First-principles data

## SrInClBr2 [P21/m], under biaxial strain of +2.4% in the (001) plane
GGA-PBEsol results
E(ε) − E(0): 2.684 meV per atom
mean biaxial stress (tension positive): 0.533 GPa

## AlB4N5 [I-4m2], -2.25% biaxial strain in (001), no Poisson relaxation
r²SCAN results
E(ε) − E(0): 18.41 meV per atom
mean biaxial stress (tension positive): -20.51 GPa

## Al3P2As [I-4m2], +1.5% biaxial strain in the (001) plane, other dimensions held
GGA-PBEsol results
E(ε) − E(0): 5.203 meV per atom
mean biaxial stress (tension positive): 2.590 GPa

## Sc-Zn-Al compound Sc3ZnAl2 [P4/mmm], under biaxial strain of -1.5% in the (110) plane
MACE-MPA-0 (machine-learned potential) results
E(ε) − E(0): 5.009 meV per atom
mean biaxial stress (tension positive): -2.851 GPa

## In4GaP3As2 [R3m], uniaxially strained by +3% along [11-20], zero transverse strain
MACE-MPA-0 (machine-learned potential) results
E(ε) − E(0): 7.238 meV per atom
uniaxial stress σ (positive in tension): 2.830 GPa

## GaAl3N4 (gallium aluminum nitride) [Amm2], ε_[100] = +2%, uniaxial
r²SCAN results
E(ε) − E(0): 4.068 meV per atom
uniaxial stress σ (positive in tension): 6.190 GPa

## mercury(II) telluride (HgTe) [P3221], sheared by +1.2% between the [11-20] and [0001] axes
optB88-vdW results
E(ε) − E(0): 0.225 meV per atom
stress in shear: 0.182 GPa

## antiperovskite Sr3SnO [Pm-3m], ε_[001] = +0.8%, uniaxial
GGA-PBEsol results
E(ε) − E(0): 0.441 meV per atom
uniaxial stress σ (positive in tension): 0.671 GPa

## Hg3ZnSeTe3 [Pmm2], +2.4% biaxial strain in the (001) plane
GGA-PBEsol results
E(ε) − E(0): 4.512 meV per atom
mean biaxial stress (tension positive): 0.936 GPa

## GeSi3 [Pmma], ε_[100] = -1%, uniaxial
GFN1-xTB (tight binding) results
E(ε) − E(0): 0.843 meV per atom
uniaxial stress σ (positive in tension): -1.199 GPa

## cubic boron nitride, uniaxially strained by +2% along [001], zero transverse strain
non-SCC DFTB (tight binding) results
E(ε) − E(0): 4.923 meV per atom
uniaxial stress σ (positive in tension): 12.26 GPa

## CaGaAlSe2S2 [P21], +1.6% biaxial strain in (010), no Poisson relaxation
LDA results
E(ε) − E(0): 5.043 meV per atom
mean biaxial stress (tension positive): 2.064 GPa

## h-TiAl2, sheared by +4.5% between the [100] and [001] axes
MACE-MPA-0 (machine-learned potential) results
E(ε) − E(0): 11.36 meV per atom
stress in shear: 5.141 GPa

## tellurium(VI) oxide (TeO3) [R-3c], +1.6% biaxial strain in (10-10), no Poisson relaxation
rMS-RPBEl results
E(ε) − E(0): 4.892 meV per atom
mean biaxial stress (tension positive): 4.405 GPa

## SrAgO2 (strontium silver oxide) [C2/m], ε_[001] = -1.2%, uniaxial
LDA results
E(ε) − E(0): 0.678 meV per atom
uniaxial stress σ (positive in tension): -1.093 GPa

## silver orthothiophosphate (Ag3PS4) [Pmn21], under biaxial strain of +0.5% in the (100) plane
r²SCAN+D4 results
E(ε) − E(0): 0.263 meV per atom
mean biaxial stress (tension positive): 0.390 GPa